Simulation summary

Q: What does PBEsol give for a neutral palladium vacancy (10-fold site) in Pd-Sn compound Pd₅Sn₇ (I4mm, no. 107) (36-atom cell, Sn-rich)?
A: The formation energy is 0.16 eV.

Task: estimate the HSE06 result for a (112̄0) slab of Mn-Cu-Al compound MnCu₃Al₆ (P3m1, no. 156) (4.1 Å film).
Answer: magnetic moment 0.44 μB/atom

Task: estimate the DD-PBE0 result for double perovskite Sr2AlTaO6 (Fm-3m).
Answer: theoretical widest gap near the Fermi level 5.986 eV and theoretical gap between filled and empty levels 5.986 eV

Task: estimate the PBEsol result for the (101) surface of Y5PtAu4 (P4/mmm) (10.4 Å film).
Answer: work function 3.64 eV

Q: What does HISS give for a chlorine-on-oxygen substitution (next to 1 Cu and 2 Mo) in copper(II) molybdate-III (12.5% Cl) (remark: not the ground state; doubtful)?
A: The theoretical widest gap near the Fermi level is 1.594 eV.

Q: What does r2SCAN give for a neutral Mg vacancy (14-fold site) in Mg8YAg4 (C2/m) (26-atom cell, from the pure elements)?
A: The formation energy is 1.22 eV.

Task: estimate the PBEsol result for ordered Mo₀.₇₅W₀.₂₅Pt₂ (Immm, no. 71).
Answer: formation energy -0.20 eV/atom

Task: estimate the r2SCAN+SOC result for a neutral Au-on-Ru antisite in La5Ru2Au (Fmmm) (32-atom cell, from the pure elements).
Answer: formation energy -0.88 eV

Task: estimate the r2SCAN result for the (10-10) surface of Mg3Y3Pd2Au (P-62m) (6.4 Å film).
Answer: mean distance to the nearest neighbour 2.786 Å, distance between the film's outermost nuclei 4.958 Å and shortest distance between two atoms 2.716 Å

Q: What does PBEsol give for a neutral silver vacancy (4-fold site) in Ag₃As₂O₈ (P1̄, no. 2) (26-atom cell)?
A: The density of states within about 0.4 eV of the Fermi level is 0.280 states/eV per atom.

Q: What does HSE06 give for a neutral germanium vacancy (site 3 of 3) in ordered Sn₀.₂₅Ge₀.₇₅Te (Pm, no. 6) (32-atom cell, from the pure elements) (remark: doubtful: it includes the strain energy of another functional's geometry)?
A: The formation energy is 0.36 eV.

Q: What does r2SCAN0 give for a vanadium-on-gadolinium substitution (site 2 of 2) in gadolinium(III) oxide (Ia3̄, no. 206) (1 in 16) (remark: doubtful)?
A: The theoretical widest gap near the Fermi level is 4.892 eV.
In the lab, undoped Gd2O3 (Ia-3) shows a band gap of 5.3 eV (approximate).